Simulation summary

compound, symmetry, functional, remark, mixing enthalpy with respect to P1 GaAlO3 and P1 InAlO3 [meV/atom]
InGaAl2O6, Cm, SevenNet-l3i5 (machine-learned potential), doubtful: the cell and its end members may not have kept one structure, -26.70